Simulation summary

Crystal	Space group	Case	Method	Remark	Result	experimental value
LaNi2Si	R-3m	(11-20) surface, 8.0 Å film	PBE	-	work function 3.66 eV	-
La2MnGa6	-	(111) film, about 10 Å thick (on the ordered crystal's own axes), with Ge for the outermost Ga	PBE	-	work function 3.83 eV	-
SnGeSb2Te5	No. 8	(010) slab, 6.1 Å film	PBEsol	-	ionization energy 4.41 eV	-
Sn3Ge3SeS2Te3	Cm	(010) surface, 12.4 Å film	revPBE	-	ionization energy 4.49 eV	-
NbWAl6	Cmmm	Sn substituting for Al (site 1 of 3), 1 in 24	PBE+rVV10L	doubtful: it includes the strain energy of another functional's geometry	substitution energy 1.69 eV	-
Co3Pd2	I4/mmm	(110) surface, 3.7 Å film	PBEsol	-	net moment 1.29 μB/atom	-
In3NPAs	P3m1	(11-20) surface, 4.0 Å film	PBE	doubtful: it includes the strain energy of another functional's geometry	surface energy 0.34 J/m2	-
YScTaNbO8	P2	-	MACE-MPA-0 (machine-learned potential)	-	energy of formation -3.30 eV/atom	-
β-Si3N4	-	neutral Li interstitial defect (Li_i), 28-atom cell	PBE	-	calculated widest gap near the Fermi level 4.273 eV; calculated gap between filled and empty levels 0.000 eV	undoped Si3N4 (amorphous): band gap 5.0 eV (approximate value)
Ni4AuCuSn2	No. 166	neutral Ni vacancy (VNi) (next to 1 Au, 3 Cu, 6 Ni and 4 Sn), 32-atom cell	PBEsol	-	density of states within about 0.4 eV of the Fermi level 0.521 states/eV per atom	-
ZnAl6SiN8	No. 6	neutral Al vacancy (VAl) (site 1 of 4), 32-atom cell	AM05	-	net spin moment of the cell 3 μB; largest spin moment on one atom 0.767 μB	-
SbCrO3	No. 155	-	PBE	-	net moment 0.60 μB/atom	-
TiN	No. 139	substitutional Nb impurity at the Ti site (NbTi), under +2.25% of biaxial strain in the (001) plane, 1 in 16	PET-OMat-S (machine-learned potential)	-	substitution energy 1.58 eV	-
Mg2HfSiO6	No. 146	neutral Mg-on-Si antisite defect (MgSi), 40-atom cell, from the pure elements	PBE	doubtful: it includes the strain energy of another functional's geometry	defect formation energy 5.40 eV	-
Li4AgCuSb2	No. 160	(11-20) slab, 4.6 Å film	PBE	-	calculated band gap 0.37 eV	-
Ge5C7	No. 8	-	PBEsol	-	calculated band gap 0.00 eV	-
YAl2N3	P21/m	(100) surface, 16.7 Å film	AM05	-	electron affinity 2.25 eV	-
orthorhombic NiGe	No. 62	(001) slab, 5.7 Å film	PBEsol	-	mean distance to the nearest neighbour 2.316 Å; distance between the film's outermost nuclei 4.438 Å; shortest distance between two atoms 2.303 Å	-
erniggliite (Tl2As2SnS6)	-	neutral S-on-Tl antisite defect (STl), 33-atom cell	r2SCAN	-	net spin moment of the cell 1 μB; largest spin moment on one atom 0.313 μB	-
BaSr2TiSn2O9	No. 164	-	PBE	-	density 6.049 g/cm³; mean distance to the nearest neighbour 2.179 Å; lattice constant a 5.765 Å; lattice constant c 7.076 Å; mean distance from Ti to its 6 nearest neighbours 1.980 Å; mean distance from Sn to its 6 nearest neighbours 2.070 Å	-
HfO2	P42/nmc	(100) surface, 5.3 Å film	PBE	-	calculated band gap 2.54 eV	bulk HfO2 (amorphous): band gap 5.7 eV (electron energy loss spectroscopy)
Ga2Al3P5	Cm	(010) surface, 7.7 Å film	LDA	-	ionization energy 5.78 eV	-
MnPtS4	-	nanosheet	PBE+U	-	net moment 0.50 μB/atom	-
Ge3Si3N8	No. 166	substitutional S impurity at the N site (SN) (next to 2 Ge and 2 Si), 1 in 16	SevenNet-0+D3(BJ) (machine-learned potential)	-	substitution energy 2.49 eV	-